According to r2SCAN+rVV10 and HSE06, AgMn2InSe4 (I-42m) has a maximum squared thickness-shear coupling factor of 2.3 %, a maximum e31,f of a clamped film of 0.21 C/m2 and a highest figure of merit for piezoelectric energy harvesting of 0.57 GPa. At the DFT (r2SCAN) level, cesium heptafluoroxenate(VI) (CsXeF7) (P213) shows a maximum squared thickness-shear coupling factor of 1.2 %, a maximum e31,f of a clamped film of 0.08 C/m2 and a highest figure of merit for piezoelectric energy harvesting of 0.11 GPa. According to DFT (r2SCAN), Zr3Pd4Bi4 (I-42m) has a maximum squared thickness-shear coupling factor of 0.0 %, a maximum e31,f of a clamped film of 0.02 C/m2 and a highest figure of merit for piezoelectric energy harvesting of 0 GPa. According to DFT (r2SCAN), Ca4DyO(BO3)3 (Cm) has a maximum squared thickness-shear coupling factor of 7.1 %, a maximum e31,f of a clamped film of 0.75 C/m2 and a highest figure of merit for piezoelectric energy harvesting of 5.8 GPa. At the DFT (r2SCAN) level, NaSm3SiS7 (P63) shows a maximum squared thickness-shear coupling factor of 8.8 %, a maximum e31,f of a clamped film of 0.96 C/m2 and a highest figure of merit for piezoelectric energy harvesting of 5.4 GPa. At the DFT (r2SCAN) level, AgAlSiO4 (I-4) shows a maximum squared thickness-shear coupling factor of 2.9 %, a maximum e31,f of a clamped film of 0.30 C/m2 and a highest figure of merit for piezoelectric energy harvesting of 1.7 GPa. According to DFT (r2SCAN), FeSi4P4 (P1) has a maximum squared thickness-shear coupling factor of 0.3 %, a maximum e31,f of a clamped film of 0.21 C/m2 and a highest figure of merit for piezoelectric energy harvesting of 0.2 GPa. At the r2SCAN+U and HSE06 level, CoMnP2O7 (P1) shows a maximum squared thickness-shear coupling factor of 10.1 %, a maximum e31,f of a clamped film of 1.26 C/m2 and a highest figure of merit for piezoelectric energy harvesting of 14.2 GPa. According to r2SCAN+U and HSE06, CaLaMnNbO6 (Pc) has a maximum squared thickness-shear coupling factor of 0.6 %, a maximum e31,f of a clamped film of 0.65 C/m2 and a highest figure of merit for piezoelectric energy harvesting of 1.4 GPa. At the DFT (r2SCAN) level, Cu4HfSe4 (I-42m) shows a maximum squared thickness-shear coupling factor of 0.1 %, a maximum e31,f of a clamped film of 0.10 C/m2 and a highest figure of merit for piezoelectric energy harvesting of 0.12 GPa. At the DFT (r2SCAN) level, BaSrMgTeO6 (F-43m) shows a maximum squared thickness-shear coupling factor of 0.6 %, a maximum e31,f of a clamped film of 0.30 C/m2 and a highest figure of merit for piezoelectric energy harvesting of 0.6 GPa. At the r2SCAN+U and HSE06 level, Sr2Fe2O5 (Ima2) shows a maximum squared thickness-shear coupling factor of 2.2 %, a maximum e31,f of a clamped film of 0.74 C/m2 and a highest figure of merit for piezoelectric energy harvesting of 3.4 GPa. According to r2SCAN+rVV10 and r2SCAN, Ga3AsSe3 (Cm) has a maximum squared thickness-shear coupling factor of 1.0 %, a maximum e31,f of a clamped film of 0.15 C/m2 and a highest figure of merit for piezoelectric energy harvesting of 0.24 GPa. According to DFT (r2SCAN), zinc monoselenide (ZnSe) (R3m) has a maximum squared thickness-shear coupling factor of 0.0 %, a maximum e31,f of a clamped film of 0.05 C/m2 and a highest figure of merit for piezoelectric energy harvesting of 0.03 GPa. According to r2SCAN+rVV10 and r2SCAN, alpha-zinc(II) chloride has a maximum squared thickness-shear coupling factor of 4.7 %, a maximum e31,f of a clamped film of 0.22 C/m2 and a highest figure of merit for piezoelectric energy harvesting of 0.87 GPa. According to DFT (r2SCAN), lithium triniobate (LiNb3O8) (Cm) has a maximum squared thickness-shear coupling factor of 12.5 %, a maximum e31,f of a clamped film of 2.73 C/m2 and a highest figure of merit for piezoelectric energy harvesting of 30.8 GPa.